Calculated properties

At the r2SCAN meta-GGA level, Te substituting for P at the In core of a 90° Shockley partial in cubic indium phosphide in F-43m (Burgers vector 1/6⟨112⟩, line along ⟨110⟩, glide plane (111), core structure: glide set, with the double-period reconstruction, one defect per 16.7 Å of line) (remark: this method missed its lab check in Si; includes the potential of a charged line, which depends on the cell) shows a binding energy to the dislocation in charge state +1 (positive = attractive) of 0.54 eV. According to r²SCAN with semicore states, an O atom (bonded to 3 In at 2.09 to 2.23 Å) in amorphous In-Ga oxide (In:Ga = 3:1) (defect-free, quenched sample 5) (remark: such values missed their lab check; a learned potential made the glass) has a ¹⁷O quadrupolar coupling constant C_Q of 1.77 MHz. According to r2SCAN meta-GGA, a freestanding (111) thin film (t = 3.03 nm) of cubic AlOs in Pm-3m (35 atomic planes, top and bottom surfaces terminated by aluminum) (remark: not checked against measurements) has a per-atom excess energy E_exc vs. bulk (0 K, extra atoms vs. Al metal) of 0.124 eV per atom and a nominal-area surface energy γ (0 K, excess atoms at the chemical potential of bulk Al metal) of 2.23 J/m2. At the rev-vdW-DF2//r²SCAN+rVV10 level, H₂O₂ on bare hex-La₂O₃(0001) (adsorbed as the whole molecule, 0.83 per square nanometre) (remark: at best metastable, as a reacted form is lower in r2SCAN+rVV10) shows an adsorption energy E_ads (negative = exothermic) of -0.86 eV. At the level of a mean-field microkinetic model on optB88-vdW//rev-vdW-DF2 (worse than guessing on published processes), Ti₅Si₃-on-Ti₅Si₃(0001) thermal ALD (Si/Ti-terminated starting surface, TiCl₄ pulse, then SiCl₄ pulse, then H₂ pulse) (doses: 10 Pa for 2 s then 100 Pa for 10 s then 100 Pa for 10 s, with 5 s purges) (remark: this model missed its lab check; some by-products' volatility is assumed; no growth of Ti5Si3, with solid TiCl3 favoured; that may be false, as this functional puts deposition too far uphill) shows a net growth per cycle (GPC) of Si at 100 °C of 0.00 atoms/nm² and a net growth per cycle (GPC) of Ti at 100 °C of 0.00 atoms/nm². According to DLPNO-CCSD(T)/CBS//B3LYP-D4 plus ωB97M-V/SMD solvation, the aqueous-phase reaction Si(CH₂OH)(OH)₂-OSiH₃ + F⁻ breaking the Si-O bond (cluster model of a low-k film or silane monolayer) (explicit solvation by 3 further H2O, 1 mol dm⁻³ etchant, by an associative mechanism) (remark: this method missed its lab check) has a Gibbs free energy barrier at 25 °C (largest rise from the reactants or any preceding minimum) of 56.5 kJ mol⁻¹ and a common logarithm of the transition-state theory (TST) rate per bond per second in 1 molar etchant at 25 °C of 2.9. According to r²SCAN+rVV10, the reaction SiH2Cl2 → SiH2Cl* + Cl* (dissociative adsorption) on clean Si(100) p(2×2) with buckled dimers (periodic cell with a 1.18 nm² cross section) (remark: its k-points omit Γ, so the gap may be too wide) has a computed E_gap (thin slab, incl. surface states, before reaction) of 0.44 eV, a computed HOMO–LUMO gap of the thin slab at the TS (including surface states) of 0.59 eV and a computed HOMO–LUMO gap of the thin slab with adsorbed reaction products (including surface states) of 0.64 eV. At the BEEF-vdW on rev-vdW-DF2 geometries level, an ordered monolayer of the sulfonic acid C8H18O3S (R-SO3H → RSO3* + H*, R = octyl, H* on a surface anion) on bare tetragonal SrTiO3(001), TiO2-ended (remark: not checked against measurements; a small difference, which magnifies errors) shows an incremental reaction energy per added molecule (2.20 → 3.30 nm⁻², negative if exothermic) of -3.0 eV and an incremental reaction energy per added molecule (3.30 → 4.95 nm⁻², negative if exothermic) of -0.5 eV. At the r2SCAN meta-GGA level, an O atom (neighbours Ga at 1.85 Å (which has 4 O), Zn at 1.92 Å (5 O), In at 2.04 Å (5 O); 3.28 Å from the defect) at an O vacancy (charge 0; the missing O was bonded to 1 In, 1 Ga and 2 Zn; nearest metals Ga at 1.6 Å, In at 1.6 Å, Zn at 2.7 Å, Zn at 2.9 Å and Ga at 3.1 Å) in amorphous multicomponent oxide with In, Ga and Zn cations in a mole ratio of 1:1:2 (remark: such values missed their lab check; a learned potential made the glass) shows a ¹⁷O quadrupolar coupling constant C_Q of 5.47 MHz and a quadrupole asymmetry parameter η of 0.20. At the r2SCAN meta-GGA level, an ordered alloy with W substituting for 1 of 8 Ti atoms in titanium nitride in Fm-3m (neutral Ti7WN8 cell of symmetry Fm-3m, in tension along [100], other stresses relaxed) (remark: not checked against measurements; earlier instabilities weren't tested; the pure host has one before its peak; too small to tell from the k-mesh's error) shows a solute-induced relative change in the host's ideal strength in tension of -0.2 %. According to r2SCAN meta-GGA, an O atom (bonded to 3 Ga; 3.58 Å from the defect) at an O vacancy (charge 0; the missing O was bonded to 1 In and 2 Zn; nearest metals Zn at 1.6 Å, In at 1.6 Å, Zn at 1.9 Å, Ga at 3.4 Å and Ga at 3.6 Å) in amorphous multicomponent oxide with In, Ga and Zn cations in a mole ratio of 1:2:1 (remark: such values missed their lab check; a learned potential made the glass) has a ¹⁷O quadrupolar coupling constant C_Q of 4.33 MHz and a quadrupole asymmetry parameter η of 0.43. According to harmonic transition-state theory on optB88-vdW//rev-vdW-DF2, CF dissociation (CF* → C* + F*) on Ru(0001) with atomic carbon preadsorbed at 3.9 nm⁻² (simulation cell of 1.02 nm² in the surface plane) (remark: the same calculation in rev-vdW-DF2 missed its lab check on clean surfaces' barriers; the layer rearranges into a higher form than its reference, and a lower one may exist; the search may have missed a lower arrangement of the layer) has a 200 °C forward rate constant, log10(k/s⁻¹) of -0.9, a 300 °C forward rate constant, log10(k/s⁻¹) of 1.5, a 400 °C forward rate constant, log10(k/s⁻¹) of 3.2 and a log10 of the reverse rate constant in s⁻¹ at 300 °C, per site at unit coverages of 3.7. According to r²SCAN ΔSCF on HSE06 geometries, a Si atom (bonded to 3 O at 1.62 to 1.65 Å and 1 Si at 2.63 Å; 1.4 Å from the defect's centre; 3.3 Å into the amorphous SiO2 from the interface) at an O vacancy (charge 0; 3.0 Å into the amorphous SiO2 from the interface) in a stack of SiO₂ on the (001) surface of Si₀.₅Ge₀.₅ constrained in plane to the silicon lattice (remark: atoms' shifts narrowly missed their lab check; one small model of the interface; the alloy is an ordered stand-in; a final state kept from drawing electrons into an empty level; the frozen core made Si's shifts 12% too large in test molecules; includes this model's interface dipole) has a Si 2p XPS chemical shift relative to the average binding energy inside defect-free Si₀.₅Ge₀.₅ of 3.90 eV. At the B3LYP-D4/C-PCM level, the aqueous cleavage of the Si-O bond of Si(OH)2-O in the ring Si(OH)2O(SiH2O)3 (a cluster model of SiO2) by HF2⁻ with NH4⁺ (associative reaction path, 1 M etchant as a preformed complex, 3 added explicit waters) (remark: this method missed its lab check) shows a free energy difference at 25 °C between the two points that fix the ωB97M-V barrier (upper minus lower) of 54.3 kJ mol⁻¹. At the PBEsol on HSE06 geometries level, Nb on Hf's site next to interstitial F in monoclinic HfO2 in P21/c (charge -1, spin 1/2, about C1 symmetry) shows a total spin population on the F atoms of 0.01 electrons, a total spin population on the Hf atoms of 0.05 electrons, a total spin population on the Nb atoms of 0.73 electrons and a total spin population on the O atoms of 0.20 electrons. At the rev-vdW-DF2//r²SCAN+rVV10 level, the reaction Cl(g) → Cl(surface) on initially bare Pd(100), after adsorbing 9.9 Cl per nm² (1.21 nm² cell) (remark: r2SCAN+rVV10 missed its lab check; its electronic state is in doubt; r2SCAN+rVV10's magnetism here may be an artefact) shows a ΔE_r averaged over coverage from 0 to this value of -2.81 eV. According to r2SCAN meta-GGA, an O vacancy with added H near the Al₂O₃/4H-SiC(0001) interface (depth 0.8 Å in a-Al₂O₃ from interface 1, on Si-face 4H-SiC (0001)) (remark: one site in one model; includes a wider rearrangement of the stack; not checked against measurements) has a hydrogen binding energy (positive when bound, relative to the free atom) for a charge-conserving reaction at q = 0 of 1.69 eV, a hydrogen binding energy (positive when bound, relative to the free atom) for a charge-conserving reaction at q = -1 of 3.91 eV, a hydrogen binding energy referenced to the isolated atom (Fermi energy at the center of the 4H-SiC bandgap, positive if favorable) of 3.26 eV and a binding energy with respect to free atomic hydrogen for a Fermi level at the 4H-SiC conduction-band edge (positive means favourable) of 2.27 eV. According to LAK on r²SCAN geometries, a Zn atom (bonded to 4 O at 1.94 to 2.02 Å) (the higher in coupling of 2 such) in amorphous Ga-Zn oxide (Ga:Zn = 1:5) (defect-free, quenched sample 6) (remark: such values missed their lab check; a learned potential made the glass) has a QCC C_Q for Zn-67 of 13.9 MHz. At the PBEsol ΔSCF on r²SCAN+rVV10 geometries level, an N atom (bonded to 2 C and Si, and to In of the surface) of intact adsorbed SiMe2(NMe2)2 on bare In₀.₅Ga₀.₅As(110) surface (at a coverage of 0.69/nm²) (remark: not checked against measurements; the alloy is an ordered stand-in) shows a N 1s XPS chemical shift vs. N bonded to 2 C and one Si in gas-phase BDMADMS of 0.27 eV. According to DFT (PBEsol), diffusion of N along the fcc Au Σ5 (210)[001] symmetric tilt GB (remark: the same calculation in r2SCAN missed its lab check) has an activation energy for diffusion along [001] (including any defect formation energy) of 0.45 eV. At the PBE0-D3(BJ)/SMD//B3LYP-D4 level, the reaction of H₃PO₄ with Si(OSiH₃)F₂–OSiH₃ (model compound for SiO₂) that cleaves the Si–O linkage in aqueous solution (explicit solvation by 4 further H2O, 1 mol dm⁻³ etchant, by an associative mechanism) (remark: this method missed its lab check) shows a Gibbs free energy barrier at 25 °C (largest rise from the reactants or any preceding minimum) of 56.4 kJ mol⁻¹ and a common logarithm of the transition-state theory (TST) rate per bond per second in 1 molar etchant at 25 °C of 2.9. According to r²SCAN with semicore states, a Ga atom (bonded to 4 O at 1.84 to 1.89 Å) in amorphous Ga2O3 (defect-free, quenched sample 8) (remark: such values missed their lab check; a learned potential made the glass) has a ⁷¹Ga C_Q of 10.7 MHz. According to r2SCAN meta-GGA, the molecular O₂ interstitial defect in amorphous GaZnO (Ga/Zn = 2/1) (Fermi energy at the conduction band edge, relative to gaseous O₂) (remark: a learned potential made the glass; not checked against measurements, and a related check on crystals missed; without dispersion) has a SD of E_f over sites next to voids (q = 0) of 0.27 eV, a SD of E_f over sites next to voids (q = -1) of 0.31 eV and a SD of E_f over sites next to voids (q = -2) of 0.48 eV. According to PBE0-D3(BJ)//ωB97X-D3(BJ), the protolytic elimination of HCl from Rh(OH)Cl₂ + H₂O to form Rh(OH)₂Cl in the gas phase (remark: the same calculation in ωB97M-V missed its lab check on transition metals' reaction enthalpies; a ground state's spin is unsure) has a ΔH of reaction at 298 K of 47.6 kJ mol⁻¹.